Calculated properties

NbZnAl2 (P4/mmm), (212) surface by r2SCAN+rVV10 => E_vac − E_F 4.4 eV
As2O6Pb (P-31m), (10-11) face by r2SCAN => surface formation energy 0.6 J/m^2
BaCu2O2 (I41/amd) by r2SCAN+rVV10 => theoretical density 6.08 g/cc, signed distance to the hull of all other phases (positive above) 6 meV/atom, cohesive energy per atom 4.74 eV/atom
N4ScZr3 (Pm-3m), (100) face by r2SCAN => adsorption energy of the undissociated H2O molecule with the r²SCAN meta-GGA -0.67 eV
SrLaAuS3 (Cmcm) by G0W0@r2SCAN (with r2SCAN's spin-orbit coupling added) => calculated spin-orbit-corrected G0W0 minimum direct gap 2.60 eV, calculated difference between the direct and fundamental band gaps (G0W0+SOC) 0.00 eV
Zr3Co2Ge3 (Cmcm), (010) surface by r2SCAN => E_vac − E_F 3.5 eV
Sr2OS (P4/nmm) by r2SCAN+rVV10 => cell volume per atom 23 Å³/atom
C3Hf2Mo (P-3m1) by r2SCAN => surface energy γ of the lowest-energy face in its most stable termination at the carbon-rich limit 1.57 J/m^2, work function of the most stable termination of the lowest-energy surface in the C-rich limit 3.62 eV
CoGa5U (P4/mmm), (112) face by r2SCAN => ΔE_H* (r2SCAN) -0.45 eV, ΔE_N* (r2SCAN) -1.05 eV, r²SCAN adsorption energy difference ΔE_H* − ΔE_N* 0.60 eV
Zr3PdGa3 (Cmcm) by r2SCAN => B_0 131 GPa
AlB2BiO6 (R-3) by r2SCAN => formation enthalpy -2.5 eV/atom
ordered In0.5Ga0.5N (I-42d), point defect Mg_Ga by a hydrogen-like model (on r2SCAN's band mass) (remark: a hydrogen-like estimate) => acceptor level position above E_v 0.04 eV, depth of the deepest CTL from the closest band edge 0.04 eV
Ag2BeS4Si (I-4), face: (0 0 1) by r2SCAN => area fraction of {001} facets in the Wulff shape 0.5 %
Ge5La2 (Cmmm) by r2SCAN+rVV10 (remark: with most of the surface rearranged) => elongation of the equilibrium morphology 1.12, equilibrium morphology flatness 1.006, surface area fraction of the dominant form on the equilibrium crystal shape 40 %, Wulff-averaged surface energy 0.86 J/m^2, E_form (5 nm NP) -0.426 eV/atom, sphericity of the equilibrium crystal shape 0.94
CoCu (R-3m) by r2SCAN (remark: the magnetic order is undecided) => magnetic moment per atom 0.0 Bohr magnetons per atom
Ag2CdS3SeSn (Pc), (010) face by r2SCAN => surface formation energy 0.2 J/m^2
potassium thioarsenite (K3AsS3) (P213), neutral point defect Vac_S, S-rich by r2SCAN => formation enthalpy 2.4 eV
Al5Cu6 (Cmm2), (111) face by r2SCAN => surface formation energy 1.5 J/m^2
Cu4La3Si4 (Immm) by r2SCAN => shear modulus 59 GPa, elastic modulus (E) 148 GPa
In5Sb3SnTe (P1) by r2SCAN+rVV10 => elongation of the equilibrium morphology 1.063, equilibrium morphology flatness 1.02, Wulff-averaged surface energy 0.56 J/m^2, E_form (5 nm NP) -0.041 eV/atom, sphericity of the equilibrium crystal shape 0.94
Heusler Ni2NbGa (Fm-3m), (211) surface, no spin by r2SCAN+rVV10 => surface formation energy 2.4 J/m^2
L12 NbZn3 by PBEsol => formation enthalpy -0.2 eV/atom
BC4Hf20N15 (R3m), no spin by r2SCAN => cell volume per atom 12 Å³/atom
BeO2Zn (I-42d), neutral point defect Vac_O, O-rich by r2SCAN => formation enthalpy 5.3 eV